Simulation summary

We ran r2SCAN on AlBiSe2 (C2/c) and found that its mean distance from the Se site to its 3 nearest neighbours is 2.541 Å.